Within r2SCAN + Boltzmann transport with a constant mean free path, Y₂RhSi₃ [P6₃/mmc, no. 194] (r2SCAN-relaxed structure) (remark: this method missed its lab check) is found to have an ordinary weak-field Hall coefficient at 295 K (negative if electron-like) (field along a) of 1.43 ×10⁻¹⁰ m³/C, an ordinary weak-field Hall coefficient at 295 K (negative if electron-like) (field along c) of 20.9 ×10⁻¹⁰ m³/C and an ordinary weak-field Hall coefficient at 295 K (negative if electron-like) (averaged over directions) of 7.91 ×10⁻¹⁰ m³/C.

Y₂Ni₂In [P4/mbm, no. 127] (r2SCAN-relaxed structure) was studied in HSE06 + Boltzmann transport with a constant relaxation time (remark: the same calculation in r2SCAN missed its lab check on Hall coefficients for a constant mean free path; a component's sign depends on the scattering that is assumed), where its ordinary weak-field Hall coefficient at 295 K (negative if electron-like) (field along a) equals -1.44 ×10⁻¹⁰ m³/C, its ordinary weak-field Hall coefficient at 295 K (negative if electron-like) (field along c) equals -0.764 ×10⁻¹⁰ m³/C and its ordinary weak-field Hall coefficient at 295 K (negative if electron-like) (averaged over directions) equals -1.22 ×10⁻¹⁰ m³/C.

Within PBEsol + Boltzmann transport with a constant mean free path, TlMo6Se8 [R-3] (r2SCAN structure) (remark: the same calculation in r2SCAN missed its lab check; a component's sign depends on the scattering that is assumed) is found to have an ordinary weak-field Hall coefficient at 295 K (negative if electron-like) (field along a) of 5.38 ×10⁻¹⁰ m³/C, an ordinary weak-field Hall coefficient at 295 K (negative if electron-like) (field along c) of -4.79 ×10⁻¹⁰ m³/C and an ordinary weak-field Hall coefficient at 295 K (negative if electron-like) (averaged over directions) of 1.99 ×10⁻¹⁰ m³/C.

scandium monogermanide [Cmcm, no. 63] (r2SCAN cell and atomic positions, with b > a > c) was studied in LAK + Boltzmann transport with a constant mean free path (remark: the same calculation in r2SCAN missed its lab check; so anisotropic that a polycrystal's value can lie far from the mean), where its ordinary weak-field Hall coefficient at 295 K (negative if electron-like) (field along a) equals -0.623 ×10⁻¹⁰ m³/C, its ordinary weak-field Hall coefficient at 295 K (negative if electron-like) (field along b) equals 1.77 ×10⁻¹⁰ m³/C, its ordinary weak-field Hall coefficient at 295 K (negative if electron-like) (field along c) equals 7.23 ×10⁻¹⁰ m³/C and its ordinary weak-field Hall coefficient at 295 K (negative if electron-like) (averaged over directions) equals 2.79 ×10⁻¹⁰ m³/C.

Within LAK + Boltzmann transport with a constant relaxation time, tetragonal tungsten disilicide (r2SCAN-relaxed structure) (remark: the same calculation in r2SCAN missed its lab check on Hall coefficients for a constant mean free path) is found to have an ordinary weak-field Hall coefficient at 295 K (negative if electron-like) (field along a) of -10.2 ×10⁻¹⁰ m³/C, an ordinary weak-field Hall coefficient at 295 K (negative if electron-like) (field along c) of 38.0 ×10⁻¹⁰ m³/C and an ordinary weak-field Hall coefficient at 295 K (negative if electron-like) (averaged over directions) of 5.89 ×10⁻¹⁰ m³/C.

beta-MoGe2 [I4/mmm] was studied in RPBE + Boltzmann transport with electron-phonon scattering (remark: the same calculation in r2SCAN missed its lab check on Hall coefficients for a constant mean free path), where its ordinary weak-field Hall coefficient at 295 K (negative if electron-like) (field along a) equals -6.98 ×10⁻¹⁰ m³/C, its ordinary weak-field Hall coefficient at 295 K (negative if electron-like) (field along c) equals 31.6 ×10⁻¹⁰ m³/C, its ordinary weak-field Hall coefficient at 295 K (negative if electron-like) (averaged over directions) equals 5.88 ×10⁻¹⁰ m³/C and its phonon-limited Hall mobility at 295 K (from the means over directions) equals 15 cm²/(V s).

Within HSE06 + Boltzmann transport with a constant mean free path, Zr₅Sn₃P [P6₃/mcm, no. 193] (r2SCAN-relaxed structure) (remark: the same calculation in r2SCAN missed its lab check; a component's sign depends on the scattering that is assumed) is found to have an ordinary weak-field Hall coefficient at 295 K (negative if electron-like) (field along a) of 8.53 ×10⁻¹⁰ m³/C, an ordinary weak-field Hall coefficient at 295 K (negative if electron-like) (field along c) of 0.609 ×10⁻¹⁰ m³/C and an ordinary weak-field Hall coefficient at 295 K (negative if electron-like) (averaged over directions) of 5.89 ×10⁻¹⁰ m³/C.

Within LAK + Boltzmann transport with a constant relaxation time, SrPd₃O₄ [Pm-3n, no. 223] (r2SCAN-relaxed structure) (remark: the same calculation in r2SCAN missed its lab check on Hall coefficients for a constant mean free path; it has a gap, or nearly one, in some functional, so may be no metal) is found to have an ordinary weak-field Hall coefficient at 295 K (negative if electron-like) of 35.2 ×10⁻¹⁰ m³/C.

Within LAK + Boltzmann transport with a constant relaxation time, Hf2Ni2Sn [P42/mnm] (r2SCAN structure) (remark: the same calculation in r2SCAN missed its lab check on Hall coefficients for a constant mean free path; the mean Hall coefficient's sign depends on the scattering that is assumed) is found to have an ordinary weak-field Hall coefficient at 295 K (negative if electron-like) (field along a) of 3.96 ×10⁻¹⁰ m³/C, an ordinary weak-field Hall coefficient at 295 K (negative if electron-like) (field along c) of 20.5 ×10⁻¹⁰ m³/C and an ordinary weak-field Hall coefficient at 295 K (negative if electron-like) (averaged over directions) of 9.46 ×10⁻¹⁰ m³/C.

Pt₅TlAs [P4/mmm, no. 123] (r2SCAN-relaxed structure) was studied in r2SCAN+SOC + Boltzmann transport with a constant relaxation time (remark: the same calculation in r2SCAN missed its lab check on Hall coefficients for a constant mean free path; a component's sign depends on the scattering that is assumed), where its ordinary weak-field Hall coefficient at 295 K (negative if electron-like) (field along a) equals 10.4 ×10⁻¹⁰ m³/C, its ordinary weak-field Hall coefficient at 295 K (negative if electron-like) (field along c) equals 2.56 ×10⁻¹⁰ m³/C and its ordinary weak-field Hall coefficient at 295 K (negative if electron-like) (averaged over directions) equals 7.78 ×10⁻¹⁰ m³/C.

NaTl [P63/mmc] (r2SCAN structure) was studied in HSE06 + Boltzmann transport with a constant relaxation time (remark: the same calculation in r2SCAN missed its lab check on Hall coefficients for a constant mean free path; so anisotropic that a polycrystal's value can lie far from the mean), where its ordinary weak-field Hall coefficient at 295 K (negative if electron-like) (field along a) equals -77.3 ×10⁻¹⁰ m³/C, its ordinary weak-field Hall coefficient at 295 K (negative if electron-like) (field along c) equals -19.7 ×10⁻¹⁰ m³/C and its ordinary weak-field Hall coefficient at 295 K (negative if electron-like) (averaged over directions) equals -58.1 ×10⁻¹⁰ m³/C.

Within PBEsol + Boltzmann transport with electron-phonon scattering, 9R lithium [R-3m, no. 166] (remark: the same calculation in r2SCAN missed its lab check on Hall coefficients for a constant mean free path) is found to have an ordinary weak-field Hall coefficient at 295 K (negative if electron-like) (field along a) of -1.29 ×10⁻¹⁰ m³/C, an ordinary weak-field Hall coefficient at 295 K (negative if electron-like) (field along c) of -1.09 ×10⁻¹⁰ m³/C, an ordinary weak-field Hall coefficient at 295 K (negative if electron-like) (averaged over directions) of -1.22 ×10⁻¹⁰ m³/C and a phonon-limited Hall mobility at 295 K (from the means over directions) of 12 cm²/(V s).